Calculated properties

With B3LYP-D4/C-PCM, we obtain for the third transition state in the aqueous cleavage of the Sc-O bond of ScF2(H2O)-OSc(OH)2(H2O) (a cluster model of Sc2O3) by H3PO4 (3 further explicit waters, etchant at 1 mol/L, a path on which the metal first binds the new group; at this point: Sc-O breaks) a Sc-O distance (bond to the leaving group) of 2.864 Å and a magnitude of the imaginary frequency of 140 cm-1.